GaBNAs in Pmm2, No. 25 | GGA-PBEsol | volume per atom 13.3 A^3/atom
SnPbCd2Br4I4 in P-1, No. 2 | rVV10 | volume per atom 35.9 A^3/atom
CoCu6Al7 in P2/m, -1.5% biaxial strain in the (001) plane | GGA-PBEsol | volume per atom 12.5 A^3/atom
GeSn2 in P-3m1, No. 164 | r²SCAN | volume per atom 31.1 A^3/atom